Calculations on the (110) surface of Fe4Ni (space group I4/m) (13.5 Å film) with r2SCAN+rVV10 yield a net magnetization of 2.48 μB per atom.
Calculations on MnFe3 (010) (space group Cmmm, orthorhombic) (4.0 Å thick layer) with PBE (remark: doubtful) yield a calculated E_g of 0.00 eV.